Simulation summary

When single K atom on freestanding 1H-WS2 monolayer with an S divacancy formed by removing the top and bottom S atoms of one column (at the site where it adsorbs) is calculated with r2SCAN+rVV10, the Bader charge of K is 0.89 e, the Hirshfeld magnetic moment of K is 0.01 μB, the net magnetic moment (spin) is 1 μB and the r_min(K–W) is 3.70 Å.